Crystal	Space group	Theory	Result
Tl3ScPu2Te6	C2/m	r2SCAN+rVV10	average atomic basin volume of thallium from Bader analysis 32.1 Å3; average atomic basin volume of scandium from Bader analysis 12.3 Å3; average atomic basin volume of plutonium from Bader analysis 23.4 Å3; average atomic basin volume of tellurium from Bader analysis 42.2 Å3
C10H14	P2_1/c	r2SCAN+rVV10	average atomic basin volume of carbon from Bader analysis 11.3 Å3; average atomic basin volume of hydrogen from Bader analysis 6.6 Å3
MgPd	P4/mmm	r²SCAN	average atomic basin volume of magnesium from Bader analysis 5.5 Å3; average atomic basin volume of palladium from Bader analysis 25.9 Å3
Pd5Zn	R32	r²SCAN	average atomic basin volume of palladium from Bader analysis 15.4 Å3; average atomic basin volume of zinc from Bader analysis 11.3 Å3
MoTa2Ti6	P-3	r²SCAN	average atomic basin volume of titanium from Bader analysis 12.7 Å3; average atomic basin volume of tantalum from Bader analysis 27.3 Å3; average atomic basin volume of molybdenum from Bader analysis 23.8 Å3
Nb9Ni4Si	I4/mcm	r²SCAN	average atomic basin volume of niobium from Bader analysis 15.6 Å3; average atomic basin volume of nickel from Bader analysis 14.4 Å3; average atomic basin volume of silicon from Bader analysis 16.6 Å3
AsBrO4Sr2	Pbcm	r²SCAN	average atomic basin volume of strontium from Bader analysis 17.4 Å3; average atomic basin volume of arsenic from Bader analysis 7.6 Å3; average atomic basin volume of oxygen from Bader analysis 15.7 Å3; average atomic basin volume of bromine from Bader analysis 36.9 Å3
KNa2RbTe2	P4mm	r2SCAN+rVV10	average atomic basin volume of rubidium from Bader analysis 31.8 Å3; average atomic basin volume of potassium from Bader analysis 25.8 Å3; average atomic basin volume of sodium from Bader analysis 10.6 Å3; average atomic basin volume of tellurium from Bader analysis 66.5 Å3
vanadium tetrafluoride (VF4)	C2/m	r2SCAN+U+rVV10	average atomic basin volume of vanadium from Bader analysis 6.9 Å3; average atomic basin volume of fluorine from Bader analysis 13.6 Å3
GeMg2N4Si	Pmn2_1	r²SCAN	average atomic basin volume of magnesium from Bader analysis 5.1 Å3; average atomic basin volume of germanium from Bader analysis 8.8 Å3; average atomic basin volume of silicon from Bader analysis 3.3 Å3; average atomic basin volume of nitrogen from Bader analysis 16.6 Å3
In3Sc5Y	P6_3/mcm	r²SCAN	average atomic basin volume of yttrium from Bader analysis 18.9 Å3; average atomic basin volume of scandium from Bader analysis 14.9 Å3; average atomic basin volume of indium from Bader analysis 40.8 Å3
BaNp2F11	Ima2	r2SCAN+U	average atomic basin volume of barium from Bader analysis 24.6 Å3; average atomic basin volume of neptunium from Bader analysis 15.5 Å3; average atomic basin volume of fluorine from Bader analysis 16.5 Å3
AsBr2Se4Tl5	Amm2	r2SCAN+rVV10	average atomic basin volume of thallium from Bader analysis 32.0 Å3; average atomic basin volume of arsenic from Bader analysis 17.7 Å3; average atomic basin volume of selenium from Bader analysis 32.9 Å3; average atomic basin volume of bromine from Bader analysis 37.0 Å3
Ag2AlCa	R-3m	r²SCAN	average atomic basin volume of calcium from Bader analysis 15.1 Å3; average atomic basin volume of silver from Bader analysis 28.4 Å3; average atomic basin volume of aluminum from Bader analysis 16.8 Å3
AsLa2Ni3	Fmmm	r²SCAN	average atomic basin volume of lanthanum from Bader analysis 21.7 Å3; average atomic basin volume of nickel from Bader analysis 17.8 Å3; average atomic basin volume of arsenic from Bader analysis 23.2 Å3
Ag5Fe2F12	C2/m	r2SCAN+U	average atomic basin volume of silver from Bader analysis 18.4 Å3; average atomic basin volume of iron from Bader analysis 7.4 Å3; average atomic basin volume of fluorine from Bader analysis 13.8 Å3